compound; space group; case; method; result
PtNi2; P2_1/m, #11; -; DFT-r2SCAN; bulk modulus B 214 GPa
MgPt; P4/mmm; (201) surface; DFT-r2SCAN; E_vac − EF 3.97 eV
langasite-type TaGa3Ca3Si2O14; -; -; r²SCAN, of the electrons alone, at long wavelengths; "refr. index 1.810; optical birefringence 0.068"
Tc2Ti13Hf2Ca15O48 (0 1 -1); P1, #1; -; DFT-r2SCAN; γ_surf 1.35 J m-2